{"compound": "surface step SiH₄* + F* → SiH₃* + HF* on an Mo(110) slab carrying 7.1 preadsorbed F atoms per nm²", "system": "1.12 nm² of surface per periodic cell", "method": "RPBE//rev-vdW-DF2", "remark": "not checked against measurements; the layer rearranges into a higher form than its reference, and a lower one may exist; an adsorbed state may be short-lived; it may split as it lands", "reaction energy (each species adsorbed separately) [eV]": 0.68}
{"compound": "non-crystalline LaAlO₃", "system": "reaction La-O + H2O → La-OH + H-O of one molecule with one La-O bond, for cleavage of one 2.22 Å bond chosen for its low transition- and final-state energies, with attack on La bound to 6 O and the leaving O bridging 3 La at 118° and 127° to the cleaved bond", "method": "r2SCAN on r2SCAN+rVV10 geometries", "remark": "the same calculation in r2SCAN+rVV10 missed its lab check on reaction energies; a learned potential made the glass; other bonds change too; the search is unsure in glasses with a metal; the molecule falls apart with no barrier; the attacked bond doesn't fully break", "reaction energy (from the free gas and the empty glass, negative if favourable) [eV]": -1.56}
{"compound": "otherwise clean Ge(001)-2×1", "system": "reaction SiH3* → SiH2* + H* (decomposition of an adsorbed fragment; the group's H moves to a surface Ge atom that is bonded to its site, and its Si atom bonds to a surface Ge atom that is bonded to its site) at neighbouring atoms of two dimers in one row (Ge-SiH3 and Ge-H), 2.56 nm² cell", "method": "HSE06-D3(BJ)//r2SCAN+rVV10", "remark": "not checked against measurements", "reaction energy (to the product, at the best site found) [eV]": -0.14}
{"compound": "amorphous Si-O-C network in which 9% of the atoms are C and none are H (model stoichiometry Si₄₂C₁₀O₆₄)", "system": "reaction Si-C + HF → Si-F + H-C of one molecule with one Si-C bond, one site selected for low TS energy, d(Si–C) = 1.97 Å, attacked Si with 2 O and 2 C neighbors, leaving C with 4 Si, ∠Si–C–Si = 84°, 104°, 129° from the attacked bond", "method": "PBE0-D3(BJ) on r2SCAN+rVV10 geometries", "remark": "the same calculation in r2SCAN+rVV10 missed its lab check on reaction energies; the glass is a bond-switching model", "reaction energy (from the free gas and the empty glass, negative if favourable) [eV]": -0.70}